Computed values

r²SCAN+rVV10 gives the reaction [C11H19O2]* + RuO4 → [C11H19O2]O2RuO2* at a full inhibitor layer of 2,2,6,6-tetramethyl-3,5-heptanedione (enol) (bound by Hthd + OH* → C11H19O2* + H2O; 1.4 per nm²) on OH-terminated amorphous SiO<sub>2</sub> (4.1 OH nm⁻²) (surface cell area 1.45 nm²) (remark: not checked against measurements; one patch of a glass that a learned potential made; the reference layer relaxed to a lower form; the slab has a lower form) a transition-state energy (relative to the separated reactants) of 0.12 eV, an activation barrier (from the adsorbed state) of 0.62 eV and a reaction energy (from the separated reactants to the adsorbed products) of -1.26 eV.